Calculated properties

At the r²SCAN ΔSCF on r²SCAN+rVV10 geometries level, a surface Hf atom (bonded to 6 O, and to F of the adsorbate; 1.1 Å below the adsorbate-free surface's top heavy atom) beside reacted MoF6 (split into F4Mo (on Hf and O) and 2 × F (on Hf)) on clean m-HfO₂(001) (coverage 0.95 × 10¹⁴ cm⁻²) (remark: its lab check passed, but had no case like this; the surface is metastable, as it has a lower form; other products may be lower; less sure for a transition metal in a compound) shows a core-level Hf 4f7/2 binding-energy shift (relative to the substrate's own line) of -0.02 eV, an initial-state part of the Hf 4f7/2 shift (relative to the substrate's own line) of -0.21 eV and a final-state (screening) part of the Hf 4f7/2 shift (relative to the substrate's own line) of 0.19 eV.